First-principles data

Crystal & Symmetry & Case & Functional & Remark & Result \\
\hline
In-Ga-O in the amorphous phase (In:Ga at. ratio 1:5) & - & Ga atom (neighbours O at 1.83, 1.83 and 1.84 Å; H at 1.67 Å; nearest metal Ga at 2.98 Å; 1.67 Å from the defect) at an O vacancy holding one H (charge +1; as H on metal; the missing O was bonded to 3 Ga; nearest metals Ga at 1.9 Å, Ga at 2.2 Å, Ga at 2.5 Å, Ga at 3.4 Å and Ga at 3.4 Å) & HSE06 on r2SCAN geometries & such values missed their lab check; a learned potential made the glass; includes a lasting rearrangement of the glass; the sign means little, as η is near 1 & ⁷¹Ga C_Q 12.9 MHz; quadrupole asymmetry parameter η 0.86 \\
the product complex of the gas-phase protolysis CuCl + HBr → CuBr + HCl & - & singlet & ωB97X-D3(BJ) & - & copper–chlorine distance for the bond that the reaction cleaves 2.24 Å; Cu-Cl MBO (bond broken on reaction) 0.47; hydrogen–bromine distance for the bond that the reaction cleaves 4.80 Å; H-Br MBO (bond broken on reaction) 0.00; d(Cu–Br) for the bond formed by the reaction 2.21 Å; MBO of the Cu–Br bond that forms in the reaction 0.93 \\
amorphous Ga₂O₃ (a-Ga₂O₃) & - & Ga atom (bonded to 4 O; 2.60 Å from the defect) at an O vacancy holding two H (charge 0; as two H on metals; the missing O was bonded to 3 Ga; nearest metals Ga at 1.9 Å, Ga at 2.2 Å, Ga at 2.6 Å, Ga at 2.7 Å and Ga at 2.9 Å) & DFT-r2SCAN & not checked against measurements; a learned potential made the glass; with the core hole its sign may differ & initial-state chemical shift of the Ga 1s binding energy from its mean in the defect-free film 0.08 eV; initial-state chemical shift of the Ga 1s XPS binding energy from the same atom's defect-free value -0.12 eV \\
intermediate species in Si–O bond rupture through attack of HF₂⁻ on Si(OH)₂F-OSiH₃ (a molecular model of SiO₂) in aqueous medium & - & 1 further explicit water, etchant at 1 mol/L, associative path; at this point: adduct & B3LYP-D4/C-PCM & - & Si–O distance to the leaving group 1.666 Å \\
In-Ga-Zn oxide (amorphous, 2:3:1 metal atomic ratio) & - & Ga atom (with a share of the trapped electrons; neighbours O at 1.82, 1.87 and 1.99 Å; nearest metal In at 2.71 Å; 1.54 Å from the defect) at an O vacancy (charge 0; the missing O was bonded to 2 In and 1 Ga; nearest metals Ga at 1.5 Å, In at 1.7 Å, In at 2.5 Å, Ga at 2.8 Å and Zn at 3.1 Å) & LAK ΔSCF on r2SCAN geometries & not checked against measurements; a learned potential made the glass & Ga 2p chemical shift in binding energy, referenced to the average of all Ga sites in the defect-free film -0.21 eV \\
Cu(Pd) Σ11 (332)/[11̄0] symmetric tilt grain boundary, fcc Cu host with Pd at the boundary & - & substituting on the most compressed Cu site, one solute atom per 1.20 nm² & DFT-r2SCAN & this method missed its lab check & segregation energy relative to a substitutional site in bulk Cu (negative = favorable segregation) 0.01 eV \\
ordered Hf₀.₅Zr₀.₅O₂ & #7 & substitutional rhodium on the hafnium site, polar orthorhombic phase, Hf and Zr in alternate (001) planes, charge -2, spin 1/2, about C1 symmetry, nucleus: Zr with 7 O at 1.96 to 2.29 Å, 3.49 Å from the atom with the most spin & PBEsol on HSE06 geometries & hardly checked against measurements for such a metal; the isotropic part lacks core polarization & anisotropic component (A∥ − A_iso)/2 of the ⁹¹Zr hyperfine tensor -0.74 MHz \\
clean bixbyite Sc₂O₃(111) & - & ligand transfer O* + SO2Cl2 → O-SO2Cl* + Cl*, which hands Cl to a top Sc atom (originally bonded to 5 O), 1.67 nm² cell & rev-vdW-DF2//r2SCAN+rVV10 & not checked against measurements; the ligand ends on another atom & intrinsic barrier from the adsorbed state 0.58 eV; apparent activation barrier relative to the separated reactants -0.16 eV; reverse activation barrier, Ea,rev 2.63 eV; effective barrier, defined as the largest rise from any state to a later state 0.58 eV \\
SiO₂ on Si₀.₅Ge₀.₅(001) strained to the silicon lattice & - & Si dangling bond (backed by two Si and one Ge, a centre of the Pb family) with added H near the interface, 0.9 Å into the Si0.5Ge0.5 from interface 1 & HISS & one site in one model; shallow levels aren't counted; a lower structure may be missing & charge state with the lowest formation energy at every Fermi level in the Si₀.₅Ge₀.₅ gap 0.00 e \\
the aqueous cleavage of the Ge-Si bond of Ge(OH)2-Si on an edge of a ten-atom cage cut from silicon and capped with H, as on a (100) face, with Si elsewhere (a cluster model of SiGe) by HF2⁻ & - & 3 further explicit waters, etchant at 1 mol/L, associative path & PBE0-D3(BJ)/SMD//B3LYP-D4 & this method missed its lab check & ΔG of the reactant complex vs. separated reactants (25 °C) 15.5 kJ mol⁻¹; free energy of the Ge–F bond-forming transition state TS1 relative to the isolated reactants at 25 °C 52.7 kJ mol⁻¹; G(first intermediate, adduct) − G(separated reactants) at 25 °C 42.5 kJ mol⁻¹; free energy of the second transition state (Ge–Si bond breaking) relative to the isolated reactants at 25 °C 107.9 kJ mol⁻¹; relative Gibbs energy ΔG of INT2 (bond cleaved, incoming group bound to the central atom, 25 °C, separated reactants as zero) 101.2 kJ mol⁻¹; Gibbs free energy change at 25 °C from the separated reactants to the third transition state (3 H transfers) 116.2 kJ mol⁻¹ \\
Ga-Zn-O in the amorphous phase (Ga:Zn at. ratio 1:2) & - & Ga atom (bonded to 5 O; 2.62 Å from the defect) at interstitial H (charge +1; as a hydroxyl; nearest metals Zn at 2.3 Å, Zn at 2.5 Å, Ga at 2.6 Å, Zn at 2.8 Å and Ga at 2.9 Å) & DFT-r2SCAN & such values missed their lab check; a learned potential made the glass; includes a lasting rearrangement of the glass; the sign means little, as η is near 1 & ⁷¹Ga C_Q 10.8 MHz; quadrupole asymmetry parameter η 0.91 \\
Sr-doped wurtzite Zn₀.₆₇Mg₀.₃₃O with Sr on 16.7% of cation sites & - & stress-free, one quasi-random Zn24Mg16Sr8O48 cell, uniform polarization reversal through the layered hexagonal structure & r2SCAN+rVV10 & this method missed its lab check; real films switch at far lower fields & intrinsic coercive field from the maximum slope of the switching path, forward 11.6 MV/cm; backward-switching intrinsic Ec, from the steepest gradient of the energy–polarization path 12.9 MV/cm \\
gaseous ZnEt(OH) & - & name: ethyl(hydroxo)zinc & binary-encounter-Bethe (BEB) theory on G0W0 levels//ωB97X-D3(BJ) & not checked against measurements & electron collisional ionisation rate coefficient in a Maxwellian plasma with kT_e = 2 eV 2.1e-16 m³/s; electron collisional ionisation rate coefficient in a Maxwellian plasma with kT_e = 3 eV 1.9e-15 m³/s; electron collisional ionisation rate coefficient in a Maxwellian plasma with kT_e = 5 eV 1.3e-14 m³/s; electron collisional ionisation rate coefficient in a Maxwellian plasma with kT_e = 10 eV 7e-14 m³/s \\
In-Ga-Zn oxide (amorphous, 1:1:2 metal atomic ratio) & - & O atom (neighbours Zn at 1.93 Å (which has 4 O), Zn at 1.96 Å (4 O), In at 2.03 Å (5 O); 3.91 Å from the defect) at an O vacancy holding one H (charge +1; as H on metal; the missing O was bonded to 1 In and 2 Zn; nearest metals Zn at 1.9 Å, Zn at 1.9 Å, In at 2.8 Å, Ga at 3.2 Å and Ga at 3.4 Å) & LAK on r2SCAN geometries & such values missed their lab check; a learned potential made the glass & electric quadrupole coupling constant C_Q of the O-17 nucleus 4.54 MHz; quadrupole asymmetry parameter η 0.59 \\
charge-compensated Ba-doped Hf₀.₇₅Zr₀.₂₅O₂, space group Pbcn (No. 60), 3.12% cation-site doping, 1.56% of O sites vacant & - & stress-free, one quasi-random Hf23Zr8BaO63 cell & DFT-r2SCAN & not checked against measurements & energy above the polar orthorhombic phase (Pca2_1) 38.5 meV per formula unit \\
Zn2SnO4 (P4122) with W on 6.25% of the Sn sites (7.7×10²⁰ cm⁻³) & - & periodic array of neutral dopants, at the undoped r2SCAN lattice, no spin-orbit coupling & LAK on r2SCAN geometries & not checked against measurements; dopant states pin the Fermi level, so the carrier count is an estimate & mean position of the second-lowest majority-spin-channel W-d state in the conduction band with respect to the valence-band top 3.25 eV; lower band edge of the next-to-lowest majority-spin W d level inside the conduction band, above EV 3.14 eV; upper band edge of the 2nd-lowest W d level (majority spin) in the CB above the VB edge 3.34 eV; occupation of the second-lowest W-d state within the conduction band (majority-spin channel) 2 %; fraction on the tungsten atom of the second-lowest majority-spin W d level in the conduction band 71 % \\
rhombohedral BaTiO₃ & - & chromium interstitial & DFT-HSE06 & - & r_min(Cr–O), charge state q = 0 1.95 Å \\
GaN in the NaCl (B1) structure containing 16.7% lithium and 16.7% niobium on the metal sites & - & stress-free, one quasi-random Ga32Li8Nb8N48 cell & HSE06 on r2SCAN+rVV10 geometries & not checked against measurements & valence band offset relative to the wurtzite phase (anion-aligned) -0.99 eV; conduction-band offset relative to the wurtzite phase, aligned at the anions 0.22 eV \\
polar orthorhombic (Pca21) HfO2 with La on 6.25% of the cation sites and V on 6.25% of the cation sites & - & stress-free, one quasi-random Hf28La2V2O64 cell & r2SCAN+rVV10 & - & ECN of La 6.8; average first-shell bond length of La 2.374 Å; ECN of Hf 6.5; average first-shell bond length of Hf 2.125 Å; ECN of V 4.4; average first-shell bond length of V 1.819 Å \\
NH₂/NH-terminated a-Si₃N₄, reconstructed, then dosed with HCl at 3.4 nm⁻² & - & recoil ejection of NH3 from the surface, kick along the outward normal to the group NH3 as a whole, which has 1 N-Si bond to the surface and whose N lies 2.00 Å below the highest atom, 1.16 nm² cell at 0 K & r2SCAN molecular dynamics & not checked against measurements; may be off, as the trajectory didn't conserve energy well; a learned potential made the glass & estimated residual outward kinetic energy of NH₃ after escape, for a recoil energy of 4.206 eV 0.02 eV \\
In-Zn-O in the amorphous phase (In:Zn at. ratio 2:1) & - & O atom (neighbours In at 2.09 Å (which has 5 O), In at 2.12 Å (5 O), In at 2.13 Å (6 O)), defect-free, quenched sample 1, 1 eV broadening, energy scale calibrated to ZnO's measured peak & r2SCAN with a full core hole & such values missed their lab check; a learned potential made the glass & photon energy at which the O K-edge absorption cross section first reaches 0.25 Mb 531.12 eV; intensity-weighted mean energy of the O K-edge absorption (528–548 eV) 538.21 eV; O K-edge XANES peak energy (peak 1 of 2) 532.8 eV; O K-edge XAS peak position (peak 2 of 2) 538.7 eV \\
InF3(01-12) & - & ligand transfer F* + Zn(CH3)2 → CH3* + ZnF(CH3), which hands CH3 to a top In atom (originally bonded to 6 F), 1.17 nm² cell & RPBE//r2SCAN+rVV10 & r2SCAN+rVV10 missed its lab check on barriers; a barrierless path may exist; a lower path may exist; the product has a lower form; the saddle may be that of another motion & overall energy barrier, desorption included (largest energy rise from any state to any later state) 0.96 eV \\
Si in the Σ5 (001) twist grain boundary of FCC Al & - & one solute atom per 0.80 nm² & DFT-r2SCAN & only its sign was checked against measurements & effect of solute on work of separation, per solute atom, Rice-Wang (positive = cohesion-enhancing, negative = embrittling), without solute rearrangement to other surface sites -0.02 eV; change in work of separation per area, solute retained at the site exposed by cleavage 0.00 J m⁻² \\
(101)-oriented alpha-cristobalite SiO₂ with a silanol number of 4.9 OH/nm2 (all single silanols) & - & reaction O-H* + SnMe4 → O-SnMe3* + CH4 (first ligand exchange), 1.63 nm² cell & r2SCAN+rVV10 & - & E_HOMO − E_vac of the slab before the reaction step -8.31 eV; vacuum-referenced LUMO level of the slab prior to the reaction -1.59 eV; change in outward electric dipole moment per cell on forming the activated complex from the unreacted surface 0.68 e Å \\
pristine wurtzite ZnO(101̄0) & - & etch step CF3I(g) → CF3 (on 1 O) + I (on 2 Zn) (CF3I breaking its C-I bond), 1.34 nm² cell & r2SCAN+rVV10 & - & E_HOMO − E_vac of the slab before reaction -5.91 eV; E_LUMO − E_vac of the slab before reaction -4.68 eV; change Δp in the outward component of the cell's electric dipole moment from the starting surface to the activated complex 0.00 e Å \\
the reaction cyclo[CCCCCHCH]* → CCCHCHCC* on Si/Ti-terminated Ti5Si3(0001) & - & - & rev-vdW-DF2 & this method missed its lab check; the program warned about an electronic state & activation barrier relative to the adsorbed reactant 1.10 eV \\
diamond cubic Si & - & substitutional tin dopant adjacent to a substitutional gold dopant, charge +1, spin 1, about C3v symmetry, nucleus: Si with 4 Si at 2.34 to 2.36 Å, 3.91 Å from the atom with the most spin, mean of 6 alike & PBEsol on HSE06 geometries & the ground state is unsure & Voronoi spin population of the atom 0.037 electrons \\
isolated Ni adatom at the A step of stepped Ti(0001) (square microfacet) & - & - & r2SCAN+rVV10 & - & energy at the lower step edge relative to the terrace -0.851 eV \\
the aqueous cleavage of the Al-As bond of Al(OH)2(H2O)-AsH2 (a cluster model of AlAs) by H3PO4 & - & 3 further explicit waters, etchant at 1 mol/L, a path on which the metal first binds the new group & r2SCAN-D4/SMD//B3LYP-D4 & this method missed its lab check; in ωB97M-V/SMD it lies below a neighboring minimum, so is no barrier from that side; includes the metal's uptake of water; the metal may hold too few waters & fourth transition-state free energy with respect to infinitely separated reactants (aluminum–arsenic bond cleavage, 25 °C) -80.0 kJ mol⁻¹ \\
Si0.5Ge0.5(100)-(2×1), with one F on each dimer atom & - & etch step F2(g) → F (on a further Ge and a further Ge) + F (on the site's own Ge), with the surface's Ge-Ge parted (the first reaction of F2 near the Ge-Si back bond of (*Ge)(*Si)GeF2; once the site has reacted with 1 F2), at a site with one Ge that starts bonded to F at 1.72, F at 1.78, Si at 2.40 and Ge at 2.43 Å, 1.22 nm² cell & r2SCAN+rVV10 & one random arrangement of the alloy & change in outward dipole moment per cell from the initial surface to the adsorbed products -0.11 e Å \\
the reaction CoCp(CO)2* + O* → Co(CO)2* + cyclo[CH(O)CHCHCHCH]* on Co(0001) & - & - & RPBE//rev-vdW-DF2 & the path may rise further; a lower path, on which other bonds change too, may exist; only an estimate, as no saddle converged & activation energy Ea (reference: reactants adsorbed separately) 3.54 eV \\
reaction of ScBr₃ with CH₃CH₂OH to form Sc(CH₃CH₂O)Br₂ and HBr in the gas phase & - & - & r2SCAN-D4//ωB97X-D3(BJ) & the same calculation in ωB97M-V missed its lab check on transition metals' reaction enthalpies & heat of reaction ΔH at 298 K 7.0 kJ mol⁻¹ \\